{"compound": "non-crystalline In-Ga oxide of metal composition In:Ga = 1:5", "system": "O atom (bonded to 2 In and 2 Ga; 2.54 Å from the defect) at interstitial H (charge +1; as a hydroxyl; nearest metals Ga at 2.3 Å, Ga at 2.5 Å, In at 2.8 Å, Ga at 2.8 Å and In at 3.3 Å)", "method": "r²SCAN", "remark": "such values missed their lab check; a learned potential made the glass; includes a lasting rearrangement of the glass", "NQCC C_Q for ¹⁷O [MHz]": 3.41, "EFG asymmetry parameter η": 0.24}
{"compound": "amorphous In-Ga oxide (In:Ga = 2:1)", "system": "O atom (bonded to 2 In and 1 Ga; 2.60 Å from the defect) at interstitial H (charge -1; as H on metal; nearest metals In at 1.9 Å, In at 2.3 Å, Ga at 3.0 Å, Ga at 3.1 Å and In at 3.2 Å)", "method": "LAK on r2SCAN geometries", "remark": "such values missed their lab check; a learned potential made the glass; usually not the lowest form at this charge", "NQCC C_Q for ¹⁷O [MHz]": 3.64}
{"compound": "amorphous In-Ga-Zn oxide (In:Ga:Zn = 2:3:1)", "system": "O atom (bonded to 2 In and 2 Zn; 2.98 Å from the defect) at interstitial H (charge +1; as a hydroxyl; nearest metals Ga at 2.6 Å, In at 2.7 Å, In at 2.7 Å, Zn at 3.2 Å and Ga at 3.2 Å)", "method": "HSE06 on r2SCAN geometries", "remark": "such values missed their lab check; a learned potential made the glass; includes a lasting rearrangement of the glass", "NQCC C_Q for ¹⁷O [MHz]": -1.89}
{"compound": "amorphous multicomponent oxide with In, Ga and Zn cations in a mole ratio of 1:3:6", "system": "O atom (neighbours Ga at 1.86 Å (which has 5 O), Zn at 1.87 Å (4 O), Zn at 1.91 Å (4 O); 2.98 Å from the defect) at an O vacancy (charge +2; the missing O was bonded to 1 Ga and 3 Zn; nearest metals Zn at 1.7 Å, Ga at 2.3 Å, Ga at 2.6 Å, Zn at 2.8 Å and Zn at 2.8 Å)", "method": "r²SCAN", "remark": "such values missed their lab check; a learned potential made the glass; includes a lasting rearrangement of the glass", "NQCC C_Q for ¹⁷O [MHz]": 5.33, "EFG asymmetry parameter η": 0.48}
{"compound": "non-crystalline In-Zn oxide of metal composition In:Zn = 1:2", "system": "O atom (bonded to 2 In and 2 Zn; 3.08 Å from the defect) at interstitial H (charge -1; as H on metal; nearest metals Zn at 1.6 Å, In at 2.2 Å, Zn at 2.4 Å, Zn at 3.1 Å and In at 3.3 Å)", "method": "HSE06 on r2SCAN geometries", "remark": "such values missed their lab check; a learned potential made the glass; usually not the lowest form at this charge", "NQCC C_Q for ¹⁷O [MHz]": 1.02}
{"compound": "amorphous In-Ga-Zn oxide (In:Ga:Zn = 2:1:2)", "system": "O atom (bonded to 3 In and 1 Zn; 3.42 Å from the defect) at an O vacancy (charge +2; the missing O was bonded to 2 In and 1 Ga; nearest metals Ga at 2.0 Å, In at 2.2 Å, In at 2.5 Å, Ga at 3.3 Å and Zn at 3.6 Å)", "method": "HSE06 on r2SCAN geometries", "remark": "such values missed their lab check; a learned potential made the glass; includes a lasting rearrangement of the glass", "NQCC C_Q for ¹⁷O [MHz]": -1.37}
{"compound": "amorphous multicomponent oxide with In, Ga and Zn cations in a mole ratio of 1:4:1", "system": "O atom (bonded to 3 Ga; 2.90 Å from the defect) at an O vacancy holding one H (charge +1; as H on metal; the missing O was bonded to 1 In, 1 Ga and 1 Zn; nearest metals Ga at 2.1 Å, Zn at 2.1 Å, In at 2.7 Å, Ga at 2.7 Å and Zn at 3.1 Å)", "method": "HSE06 on r2SCAN geometries", "remark": "such values missed their lab check; a learned potential made the glass; the sign means little, as η is near 1", "NQCC C_Q for ¹⁷O [MHz]": 4.22}
{"compound": "amorphous multicomponent oxide with In, Ga and Zn cations in a mole ratio of 3:2:1", "system": "O atom (bonded to 2 In and 1 Ga; 3.30 Å from the defect) at an O vacancy holding two H (charge 0; as two H on metals; the missing O was bonded to 1 In, 1 Ga and 1 Zn; nearest metals Ga at 1.8 Å, Zn at 1.9 Å, In at 2.2 Å, Ga at 3.2 Å and Ga at 3.5 Å)", "method": "r²SCAN", "remark": "such values missed their lab check; a learned potential made the glass; the sign means little, as η is near 1", "NQCC C_Q for ¹⁷O [MHz]": -4.18, "EFG asymmetry parameter η": 0.90}
{"compound": "non-crystalline Ga-Zn oxide of metal composition Ga:Zn = 1:1", "system": "O atom (bonded to 3 Ga and 1 Zn; to 2 Ga and 1 Zn without the defect; 2.54 Å from the defect) at an O vacancy with one H 2.8 Å away (charge -1; as H on metal; the missing O was bonded to 2 Ga and 1 Zn; the metals nearest to the vacant site are Ga at 1.5 Å, Zn at 1.9 Å, Ga at 2.1 Å, Zn at 3.3 Å and Ga at 3.4 Å)", "method": "r²SCAN", "remark": "such values missed their lab check; a learned potential made the glass; metals trap two of the electrons; the sign means little, as η is near 1", "NQCC C_Q for ¹⁷O [MHz]": 3.64, "EFG asymmetry parameter η": 0.92}
{"compound": "non-crystalline In-Zn oxide of metal composition In:Zn = 2:1", "system": "O atom (bonded to 2 In and 2 Zn; 3.54 Å from the defect) (the higher in coupling of 2 such) at an O vacancy holding two H (charge +2; as one H on metal and a hydroxyl; the missing O was bonded to 4 In; nearest metals In at 2.1 Å, In at 2.3 Å, In at 2.3 Å, In at 2.7 Å and Zn at 3.7 Å)", "method": "LAK on r2SCAN geometries", "remark": "such values missed their lab check; a learned potential made the glass", "NQCC C_Q for ¹⁷O [MHz]": 1.72}
{"compound": "amorphous multicomponent oxide with In, Ga and Zn cations in a mole ratio of 1:3:2", "system": "O atom (bonded to 2 Ga and 1 Zn; 3.90 Å from the defect) at an O vacancy holding two H (charge 0; as two H on metals; the missing O was bonded to 2 Ga and 2 Zn; nearest metals Zn at 1.9 Å, Ga at 2.0 Å, Ga at 2.1 Å, Zn at 2.4 Å and Zn at 3.4 Å)", "method": "HSE06 on r2SCAN geometries", "remark": "such values missed their lab check; a learned potential made the glass", "NQCC C_Q for ¹⁷O [MHz]": 5.58}
{"compound": "amorphous multicomponent oxide with In, Ga and Zn cations in a mole ratio of 2:1:3", "system": "O atom (bonded to 2 In, 1 Ga and 1 Zn; to 1 In, 1 Ga and 1 Zn without the defect; 3.36 Å from the defect) at an O vacancy (charge +2; the missing O was bonded to 2 Ga and 2 Zn; nearest metals Ga at 1.9 Å, Zn at 2.4 Å, Ga at 2.4 Å, Zn at 2.5 Å and Zn at 3.6 Å)", "method": "r²SCAN", "remark": "such values missed their lab check; a learned potential made the glass; includes a lasting rearrangement of the glass; the sign means little, as η is near 1", "NQCC C_Q for ¹⁷O [MHz]": 2.92, "EFG asymmetry parameter η": 0.98}